First-principles data

| compound | space group | theory | result |
|---|---|---|---|
| C9H6N2O3 | P2_1/c, no. 14 | r2SCAN+SOC | valence-band spin splitting 0.00 meV; valence-band spin-splitting constant 0.00 eV Å; conduction-band spin splitting 0.00 meV; conduction-band spin-splitting coefficient α 0.00 eV Å |
| LiScNiPb | F-43m, no. 216 | DFT-r2SCAN | energy separation between the two highest valence bands 0.00 eV |
| La2Pd4CuSi3 | P-4m2, no. 115 | DFT-r2SCAN | K0 126 GPa |
| In3Te | R-3m, no. 166 | r2SCAN+rVV10 | intraband plasma frequency 6.08 eV; RMS Fermi velocity 10.5 ×10⁵ m/s; ρ0λ product 14.4 ×10⁻¹⁶ Ω m²; min. plasma freq. 5.99 eV; largest intraband plasma frequency 6.26 eV; resistivity–mean free path product along the best axis 13.1 ×10⁻¹⁶ Ω m² |